Simulation summary

At the r2SCAN meta-GGA level, Au2Sn (space group I4/mmm) shows a calculated electronic band gap of 0.0 eV.
At the DFT (PBEsol) level, rhombohedral Al$_{2}$HfO$_{6}$Zn (space group R3) shows a hole effective mass (harmonic mean over directions) of 1.867 m0, a G$_{VRH}$ of 93.34 GPa, a polycrystalline Young's modulus (Hill) of 241.1 GPa, a single-crystal elastic constant C11 of 377.7 GPa and a single-crystal elastic constant C12 of 178.1 GPa.
At the PET-MAD-S 1.6 (machine-learned potential) level, Zr4AlAsN2 (space group P-6m2) shows a mean atomic volume of 16 Å^3/atom.
At the r2SCAN meta-GGA level, trigonal AlInP$_{2}$ (space group P3m1) (-1.5% (0001) biaxial strain) shows a calculated min. direct gap of 2.058 eV. Experiment gives Al0.5In0.5P (alloy, F-43m) a smallest direct gap of 2.61 eV (film, 6e+17 carriers per cm³, p-type cladding layer in laser structure, photoreflectance).
At the PBEsol+SOC level, OsTlCl6 (space group R-3m) shows a largest single-site spin moment (m$_{max}$) of 1.606 μ_B and a maximum absolute local orbital moment of 0.057 μ_B.
According to r2SCAN meta-GGA, orthorhombic CuNi$_{2}$Sr$_{2}$ (space group Immm) has a density of 5.630 g/cm³, an average nearest-neighbor distance of 2.691 Å, an a of 4.307 Å, a unit cell dimension b of 5.307 Å, a lattice constant c of 9.192 Å and a ⟨d$_{NN}$⟩ (Cu site, 4-fold coordination) of 2.465 Å.
At the r2SCAN meta-GGA level, Cd2SiO4 (space group I-42d) (on the lattice of Zn2SiO4) shows a lowest zone-center optical phonon frequency (negative if imaginary) of 34.86 cm-1.
According to HSE06 hybrid DFT, tetragonal CaNi$_{2}$Y (space group P4/mmm) has a DOS within ~0.2 eV of E$_{F}$ of 0.486 states/eV per atom and a Fermi velocity averaged over the Fermi surface of 5.229 10⁵ m/s.
According to HSE06+D3, trigonal Bi$_{4}$P$_{2}$S$_{3}$ (space group P$\bar{3}$m1) (cell parameters taken from Bi$_{4}$As$_{2}$S$_{3}$) has a calculated electronic band gap of 1.0 eV.
According to DFT (PBEsol), monoclinic Ba$_{6}$S$_{3}$SeTe$_{2}$ (space group C2) (remark: doubtful) has a m$_{e}$* of 0.40 m0.
According to HSE06 hybrid DFT, monoclinic HgS$_{2}$Te$_{2}$Zn$_{3}$ (space group Cm) has a mean atomic volume of 26 Å^3/atom.
At the r2SCAN meta-GGA level, MoPt (space group Pmma) (+0.5% uniaxial strain along [001]) shows a DOS within ~0.2 eV of E$_{F}$ of 0.652 states/eV per atom, a Fermi velocity averaged over the Fermi surface of 4.044 10⁵ m/s, a strain energy E$_{s}$ of 0.422 meV atom⁻¹ and an axial stress under uniaxial loading (tensile positive) of 2.056 GPa.